| Crystal | Symmetry | System | Method | Result |
|---|---|---|---|---|
| orthorhombic RuNi₂Si₆ | Immm | - | DFT-PBEsol | lattice constant a 3.809 Å; lattice constant b 5.527 Å; lattice constant c 11.58 Å; density 5.274 g/cm³; mean distance to the nearest neighbour 2.344 Å; shortest distance between two atoms 2.333 Å |
| rhombohedral ordered Zr₀.₄Ti₀.₆N | R3̄m | point defect O_N (next to 6 Ti), with 6.67% oxygen | DFT-r2SCAN | lattice constant a 3.102 Å; lattice constant c 38.01 Å; mean distance from the doped site to its 6 nearest neighbours 2.273 Å; change in volume per atom 0.447 % |